Calculated properties

* 2H-tungsten diselenide, point defect Lu_W, on 1 of 8 sublattice sites: PET-OMat-S+D3(BJ) (machine-learned potential) substitutional energy -0.5 eV
* ordered In0.5Al0.5P0.25Sb0.75 (No. 6), point defect Si_Sb (site 1 of 3), on 1 of 12 sublattice sites: AM05 (remark: doubtful: it includes the strain energy of another functional's geometry) substitutional energy 0.7 eV
* F4O2Rb2Te (No. 87), point defect Ba_Rb, on 1 of 8 sublattice sites: rev-vdW-DF2 (remark: doubtful: it includes the strain energy of another functional's geometry) substitutional energy -2.6 eV
* BiLaTe (No. 129), point defect Se_Te, on 1 of 8 sublattice sites: DFT (r2SCAN) substitutional energy -0.5 eV